First-principles data

InAl$_5$P$_3$Bi$_3$ in P3m1 | r²SCAN | ρ: 5.024 g/cm³ | average nearest-neighbor distance: 2.512 Å | unit-cell parameter a: 4.200 Å | c-axis lattice parameter: 20.97 Å | average distance from the Bi site to its 4 nearest neighbors: 2.708 Å
TlLa$_2$O$_4$F in C2/m | r²SCAN | conduction-band effective mass: 0.37 m0
Cd$_2$SSe in I4$_1$/amd, at p = 2 GPa | PET-MAD-S 1.6 (machine-learned potential) | average volume per atom: 21 A^3/atom
MoTiSi in Ima2 | TPSS (remark: doubtful: it includes the strain energy of another functional's geometry) | enthalpy of formation: -0.6 eV/atom